When Bi(01-12) (R-3m) on Cu15Si4(110) (I-43d) is calculated with r²SCAN+rVV10, the work of separation is 1.53 J/m², the shortest distance across is 2.55 Å and the contact potential is -0.38 eV.
When Ir(100) (Fm-3m) on Ga2O3(100) (C2/m) is calculated with r²SCAN+rVV10 (remark: this method failed a lab check: work of separation), the work of separation is 1.12 J/m².
We ran r²SCAN with HSE06 band edges on MgIn on CdSe(0001) (remark: this method failed its lab check) and found that its electron barrier is -0.35 eV and its hole barrier is 1.77 eV.
When a film of TaYO4 on single-layer WSe2 is calculated with r²SCAN with hybrid band edges (remark: a learned potential made the glass; this method failed its lab check), the electron barrier is 1.547 eV and the hole barrier is 2.622 eV.
When a film of Os(0001) on Ca-terminated CaTiO3(010) (orthorhombic perovskite structure) is calculated with r²SCAN+rVV10 (remark: this method failed a lab check: a work of adhesion's change between two substrates), the work of separation is 1.07 J/m², the work of adhesion (at most twice the metal's surface energy) is 1.07 J/m² and the contact angle is 135 degrees.
When ScPtSb(110) (F-43m) covered by YbHg(110) (Pm-3m) is calculated with r²SCAN+rVV10 with HSE06 band edges (remark: this method failed a lab check: a barrier's change between two metals on one substrate), the electron barrier is 0.84 eV and the hole barrier is -0.06 eV.
We ran r²SCAN+rVV10 on Ni3P(110) (I-4) on YSi2(10-10) (P6/mmm) and found that its work of separation is 2.82 J/m², its shortest distance across is 2.20 Å and its contact potential is 0.32 eV.
When Fm-3m TiN(100) on P63mc InN(11-20) is calculated with r²SCAN+rVV10 (remark: this method failed a lab check: work of separation), the work of separation is 2.12 J/m².
When the NiSi/Si(110) interface, with O segregated at the interface is calculated with r²SCAN with HSE06 band edges (remark: this method failed its lab check), the electron barrier is 0.49 eV and the hole barrier is 0.63 eV.
When P(010) (Cmce) grown on Y2SiO5(20-1) (C2/c) is calculated with r²SCAN+rVV10 with HSE06 band edges, the valence offset (film less substrate) is 4.00 eV and the conduction offset (film less substrate) is -2.17 eV.
We ran r²SCAN on the HfN/InAlAs2(110) interface and found that its interface energy is 1.33 J/m².
We ran r²SCAN+rVV10 with dielectric-dependent hybrid r²SCAN band edges on Ge(110) (Fd-3m) grown on BeTe(110) (F-43m) (remark: this method missed its lab check) and found that its conduction offset (film less substrate) is -0.92 eV.